Calculated properties

## Zn primary knock-on atom in GaN strained by +1%
PBEsol with the dimer method results
Ea (return): 0.572 eV

## Tl primary knock-on atom in InP strained by −1%
PBEsol with the dimer method results
Ea (return): 0.311 eV

## In primary knock-on atom in InAs strained by +2.5%
PBEsol with the dimer method results
Ea (return): 0.377 eV

## Ge primary knock-on atom in GaSb strained by −2.5%
VASP (LDA) results
Ea (return): 0.799 eV
defect-pair relaxation volume: -16.6 Å^3

## Si knocked out of Si at +2.5% strain
PBEsol with the dimer method results
Ea (return): 0.789 eV

## Cd knocked out of AlAs
PBEsol with the dimer method results
Ea (return): 0.279 eV

## Cd primary knock-on atom in GaN strained by −2%
PBEsol with the dimer method results
Ea (return): 0.441 eV

## Al knocked out of InSb at −2% strain
VASP (LDA) results
Ea (return): 0.385 eV
defect-pair relaxation volume: -22.2 Å^3

## Ga primary knock-on atom in GaP strained by −1%
PBEsol with the dimer method results
Ea (return): 0.404 eV

## Tl primary knock-on atom in GaSb strained by +2.5%
PBEsol with the dimer method results
Ea (return): 0.433 eV